DFT results

Q: What does GGA-PBEsol give for Ti3NbCu2 (P4/mmm) (-1.2% biaxial strain in the (100) plane)?
A: The density of states within about 0.2 eV of the Fermi level is 1.450 states/eV per atom and the mean in-plane stress, positive in tension is -0.305 GPa.

Q: What does GGA-PBEsol give for WPd2Pt (#139) (+3% biaxial strain in the (001) plane)?
A: The density of states within about 0.2 eV of the Fermi level is 0.708 states/eV per atom, the mean Fermi velocity is 4.005 10⁵ m/s, the energy relative to the unstrained cell is 29.58 meV/atom and the mean in-plane stress, positive in tension is 9.799 GPa.